Calculated properties

Calculations on Fe on the Ga site (FeGa) (next to 4 P) in Ga$_3$P$_2$As (P3m1) (sublattice concentration 1/12) with DFT (PBEsol) (remark: doubtful: the moment doesn't fit the electron count, so bands are partly filled on this k-mesh) yield a net spin moment of the cell of 2.222 μB and a largest spin moment on one atom of 1.896 μB.
Calculations on a neutral Mo-on-Te antisite in Mo2S3Te (P3m1) (24-atom cell) with r2SCAN+rVV10 yield a net spin moment of the cell of 2 μB and a largest spin moment on one atom of 1.631 μB.
With DFT (PBEsol), we obtain for a neutral Al-on-Te antisite in AgAlSeTe (I212121) (32-atom cell) (remark: doubtful: the moment doesn't fit the electron count, so bands are partly filled on this k-mesh) a net spin moment of the cell of 0.778 μB and a largest spin moment on one atom of 0.063 μB.
Calculations on N on the O site (NO) (4-fold site) in M'-type YTaO$_4$ (with 12.5% nitrogen) with DFT (PBE) yield a net spin moment of the cell of 1 μB and a largest spin moment on one atom of 0.428 μB.
Calculations on a neutral vacancy on the As sublattice (VAs) (site 2 of 2) in ordered AlP$_{0.6}$As$_{0.4}$ (Cm) (cell size N$_{atoms}$ = 30) with AM05 (remark: doubtful) yield a net spin moment of the cell of 0.189 μB and a largest spin moment on one atom of 0.017 μB.
Calculations on a neutral vacancy on the Zn sublattice (VZn) in ordered Cd$_{0.5}$Zn$_{0.5}$O (P$\bar{4}$m2) (cell size N$_{atoms}$ = 32) with DFT (PBE) (remark: doubtful: the moment doesn't fit the electron count, so bands are partly filled on this k-mesh) yield a net spin moment of the cell of 1.507 μB and a largest spin moment on one atom of 0.168 μB.
With DFT (r2SCAN), we obtain for a neutral vacancy on the Hf sublattice (VHf) in ordered Hf$_{0.5}$Ti$_{0.5}$O$_2$ (Pc) (cell size N$_{atoms}$ = 24) a net spin moment of the cell of 4 μB and a largest spin moment on one atom of 0.622 μB.
Calculations on Au on the Mg site (AuMg) (site 1 of 2) in Mg$_2$TiGeO$_6$ (R3) (sublattice concentration 1/8) with rSCAN yield a net spin moment of the cell of 1 μB and a largest spin moment on one atom of 0.524 μB.
With DFT (PBE), we obtain for Sc9Al6C2N13 (Cm) (far pair) (remark: doubtful: the moment doesn't fit the electron count, so bands are partly filled on this k-mesh) a net spin moment of the cell of 0.700 μB and a largest spin moment on one atom of 0.210 μB.
Calculations on a substitutional germanium impurity at the aluminum site in a sheet of aluminum trichloride (doped with 25% germanium) with DFT (PBE) yield a net spin moment of the cell of 1 μB and a largest spin moment on one atom of 0.238 μB.
Calculations on a neutral vacancy on the Al sublattice (VAl) (site 4 of 4) in GaAl$_2$N$_3$ (Cm) (cell size N$_{atoms}$ = 36) with DFT (PBE) yield a net spin moment of the cell of 3 μB and a largest spin moment on one atom of 0.232 μB.
With rSCAN, we obtain for Fe on the Ni site (FeNi) in NiO (R$\bar{3}$m) (sublattice concentration 1/14) a net spin moment of the cell of 2.001 μB and a largest spin moment on one atom of 3.532 μB.
With DFT-LDA, we obtain for Se on the P site (SeP) (next to 3 Al and 1 In) in InAl$_2$P$_2$As (P3m1) (with 12.5% selenium) (remark: doubtful) a net spin moment of the cell of 0.001 μB and a largest spin moment on one atom of 0.000 μB.
Calculations on P on the S site (PS) in Ag$_4$HfS$_4$ (I$\bar{4}$2m) (sublattice concentration 1/16) with revPBE (remark: doubtful) yield a net spin moment of the cell of 0.444 μB and a largest spin moment on one atom of 0.125 μB.
Calculations on a neutral Te-on-Bi antisite in a sheet of BiSbTe3 (35-atom cell) with PBEsol+D3(BJ) (remark: doubtful) yield a net spin moment of the cell of 0.074 μB and a largest spin moment on one atom of 0.015 μB.
With r2SCAN+rVV10, we obtain for Cl on the O site (ClO) (site 3 of 3) in CrO$_3$ (Ama2) (sublattice concentration 1/24) a net spin moment of the cell of 1 μB and a largest spin moment on one atom of 0.334 μB.
Calculations on a neutral vacancy on the Ti sublattice (VTi) (site 2 of 2) in HfTi$_2$GeO$_8$ (Cmm2) (cell size N$_{atoms}$ = 24) with revPBE (remark: doubtful: the moment doesn't fit the electron count, so bands are partly filled on this k-mesh) yield a net spin moment of the cell of 3.651 μB and a largest spin moment on one atom of 0.492 μB.
With DFT (PBE), we obtain for La on the Zr site (LaZr) in ZrO$_2$ (Ccce) (+1.5% (110) epitaxial strain, dopant fraction 1/8) a net spin moment of the cell of 1 μB and a largest spin moment on one atom of 0.089 μB.
With revPBE+D3(BJ), we obtain for I substituting for Se in Ga4SeS3 (P3m1) (1 in 4) (remark: doubtful: the moment doesn't fit the electron count, so bands are partly filled on this k-mesh) a net spin moment of the cell of 0.876 μB and a largest spin moment on one atom of 0.122 μB.
With r2SCAN+D3(BJ), we obtain for O on the N site (ON) (next to 3 Si and 1 Zn) in ZnSiN$_2$ (P3m1) (sublattice concentration 1/18) (remark: doubtful) a net spin moment of the cell of 0.333 μB and a largest spin moment on one atom of 0.013 μB.
With DFT (PBE), we obtain for a neutral vacancy on the Pb sublattice (VPb) (site 3 of 3) in Pb$_3$ZrTi$_2$O$_9$ (P4mm) (cell size N$_{atoms}$ = 30) (remark: doubtful: the moment doesn't fit the electron count, so bands are partly filled on this k-mesh) a net spin moment of the cell of 0.744 μB and a largest spin moment on one atom of 0.092 μB.
With DFT (PBE), we obtain for B on the Si site (BSi) in Zr$_3$Si$_3$N$_8$ (R3) (sublattice concentration 1/6) a net spin moment of the cell of 0.999 μB and a largest spin moment on one atom of 0.374 μB.
Calculations on Sr substituting for K in KCrS2 (R-3m) (25% Sr) with mBJ (remark: doubtful: the moment doesn't fit the electron count, so bands are partly filled on this k-mesh) yield a net spin moment of the cell of 11.64 μB and a largest spin moment on one atom of 3.034 μB.
With SCAN, we obtain for As on the O site (AsO) in SiGeN$_2$O (P2$_1$) (with 16.7% arsenic) a net spin moment of the cell of 1 μB and a largest spin moment on one atom of 0.390 μB.